Simulation summary

Formula  Space group  Case  Method  Calculated band-gap energy [eV]
Ir5GaAl4  P4/mmm  +3% shear strain between [110] and [001]  LDA  0.0
Ni5SnS2  I4/mmm, No. 139  at the lattice parameters of Ni5GeS2  PBEsol+DMFT  0.0
PbMgSe2  Pmmn, No. 59  shear strain of +4.5% between the [010] and [100] directions  HSE06  1.5
Co4Hf2Si3Ge  Amm2  -  HSE06  0.0